Simulation summary

Crystal & System & Functional & Remark & Net Mo growth per cycle (300 °C) [atoms/nm²] & Net Si growth per cycle (300 °C) [atoms/nm²] \\
\hline
thermal ALD MoSi₂ from MoF₅ + SiHCl₃ + H₂ (in that order) on Mo/Si-terminated tetragonal MoSi₂(110) & doses: 10 Pa for 2 s then 100 Pa for 10 s then 100 Pa for 10 s, with 5 s purges & a mean-field microkinetic model on RPBE//rev-vdW-DF2 (worse than guessing on published processes) & this model missed its lab check; growth from the precursor alone may be false; some by-products' volatility is assumed; no growth of MoSi2; that may be false, as this functional puts deposition too far uphill; the amount may depend on the film's assumed reach & 0.00 & 0.0083 \\